DFT results

When the TaIr3/AlN(0001) metal-semiconductor junction is calculated with r2SCAN meta-GGA, the interface energy E_int is 2.70 J/m².
When ZrGa2 on GaN(10-10) is calculated with r2SCAN meta-GGA, the interface energy E_int is 1.09 J/m².
We ran r2SCAN+rVV10 on an α-Ga(001)/ε-GaSe(0001) stack (remark: this method failed a lab check: work of separation) and found that its interface separation energy is 0.31 J/m².
When the Ho/Ga2AsSb(001) metal-semiconductor junction is calculated with r2SCAN meta-GGA, the interface energy E_int is -3.88 J/m².